GGA-PBEsol run on Ti2CN (No. 166), (10-10) slab, film 3.5 angstroms in thickness finished: mean nearest-neighbour (NN) spacing = 1.980 Å, slab thickness between the outermost nuclei = 2.127 Å, minimum distance between any two atoms = 1.948 Å
GGA-PBEsol run on KO3Br (R3m), (11-20) surface, 5.9 Å film finished: EA = 2.13 eV
rev-vdW-DF2 run on half-Heusler LiCdAs (remark: doubtful) finished: Hill-averaged shear modulus GH = 25.40 GPa, VRH-averaged elastic modulus E = 64.42 GPa, elastic constant C11 = 75.72 GPa, elastic constant C12 = 31.55 GPa, elastic constant C44 = 27.89 GPa, Poisson's ratio (Voigt–Reuss–Hill average) = 0.268
PET-OMat-S (machine-learned potential) run on Sc3AlN4 (No. 221) finished: formation energy = -1.68 eV/atom
HSEsol run on Al2PAs (No. 31), (100) slab, film 9.9 angstroms in thickness finished: EA = 4.57 eV
GGA-PBE run on TaNbC2 (No. 187), substitutional lead on the tantalum site (PbTa) (site 1 of 2), 1-in-9 replacement finished: energy of substitution = 6.30 eV
GGA-PBE run on SiGeO4 (No. 109) (remark: doubtful: it includes the strain energy of another functional's geometry) finished: energy of mixing ΔE_mix (reference states: SiO2 and GeO2, both in space group P42/mnm) = 27.27 meV/atom
GGA-PBE run on 2H-CuScO2, (11-20) slab, film 6.4 angstroms in thickness finished: VBM depth below vacuum = 4.21 eV